crystal & case & theory & result \\
\hline
second transition state in the aqueous cleavage of the Ti-N bond of Ti(OH)3-NHTi(OH)3 (a cluster model of the oxidised surface of a nitride of Ti) by acetic acid & 3 further explicit waters, etchant at 1 mol/L, a path on which the metal first binds the new group; at this point: Ti-N breaks & ωB97M-V/SMD//B3LYP-D4 & Wiberg bond index of the Ti–N bond to the leaving group 0.04; intrinsic atomic orbital (IAO) charge on the Ti center 1.50 e; IAO charge q(N) of the leaving atom -0.90 e \\
second intermediate in the aqueous cleavage of the Ti-N bond of Ti(OH)3-NHTi(OH)3 (a cluster model of the oxidised surface of a nitride of Ti) by H2O2 (keeping its O-O bond) & 3 further explicit waters, etchant at 1 mol/L, a path on which the metal first binds the new group; at this point: with the bond whole and a new group other than water on the metal & ωB97M-V/SMD//B3LYP-D4 & Wiberg bond index of the Ti–N bond to the leaving group 0.54; intrinsic atomic orbital (IAO) charge on the Ti center 1.50 e; IAO charge q(N) of the leaving atom -0.94 e \\
intermediate in the aqueous cleavage of the Ti-N bond of Ti(OH)3-NHTi(OH)3 (a cluster model of the oxidised surface of a nitride of Ti) by HF & 3 further explicit waters, etchant at 1 mol/L, a path on which the metal first binds the new group; at this point: with the bond whole and a new group other than water on the metal & ωB97M-V/SMD//B3LYP-D4 & Wiberg bond index of the Ti–N bond to the leaving group 0.40; intrinsic atomic orbital (IAO) charge on the Ti center 1.42 e; IAO charge q(N) of the leaving atom -0.94 e; bond order (Wiberg) of the new Ti–F linkage 0.63 \\
second intermediate in the aqueous cleavage of the Ti-N bond of Ti(OH)3-NHTi(OH)3 (a cluster model of the oxidised surface of a nitride of Ti) by two HF & 3 further explicit waters, etchant at 1 mol/L, its parts already together, a path on which the metal first binds the new group; at this point: with the bond whole and a new group other than water on the metal & ωB97M-V/SMD//B3LYP-D4 & Wiberg bond index of the Ti–N bond to the leaving group 0.44; intrinsic atomic orbital (IAO) charge on the Ti center 1.48 e; IAO charge q(N) of the leaving atom -0.94 e \\